With r2SCAN meta-GGA, we obtain for an In atom (bonded to 4 O; to 5 O without the defect; 3.73 Å from the defect) at an O vacancy holding two H (charge +2; as one H on metal and a hydroxyl; the missing O was bonded to 1 In, 1 Ga and 1 Zn; nearest metals Ga at 1.8 Å, In at 2.1 Å, Zn at 2.6 Å, Ga at 3.1 Å and Zn at 3.8 Å) in InGaZnO4 (amorphous, low density, 4.75 g/cm³) (remark: not checked against measurements; a learned potential made the glass; without the cell's charged background, about 0.2 eV higher per unit of positive charge; with the core hole its sign may differ) a ΔE_B(In 1s, initial state) with respect to the pristine-film In average of 0.12 eV and an initial-state In 1s core-level shift (CLS) from the same atom's binding energy in the pristine structure of 0.51 eV.